Computed values

Formula & Functional & Ta-C distance in the transition state (breaking bond) [Å] & Magnitude of the transition state's imaginary frequency (rigid slab) [cm-1] & Net Bader charge on the adsorbate in the transition state [e] & Zero-point correction to the forward barrier [eV] \\
\hline
reaction TaH(Cp)* → TaH* + (Cp)* on Si-terminated TaSi2(10-12) & rev-vdW-DF2 & 2.71 & 18 & -0.07 & -0.12 \\